First-principles data

| compound | case | method | remark | EFS − E(site⁰) − E(H₂O, gas) [eV] |
|---|---|---|---|---|
| ordinary Ga–O bond in the vicinity of the interface of amorphous Al₂O₃ on amorphous In₃GaZn₂O₈ | 0.4 Å into the amorphous Al2O3 from interface 1, total charge 0, reaction: Ga-O + H2O → Ga-OH + H-O | HSE06 hybrid DFT | one path at one site in one model; the end is hardly a minimum; the products have a lower arrangement; not checked against measurements | 0.89 |
| ordinary Si–O bond in the vicinity of the interface of amorphous SiO₂ on amorphous InGaZnO₄ | 0.1 Å into the amorphous InGaZnO4 from interface 2, total charge 0, reaction: Si-O + H2O → Si-OH + H-O | HSE06 hybrid DFT | one path at one site in one model; the products have a lower arrangement; not checked against measurements | 0.97 |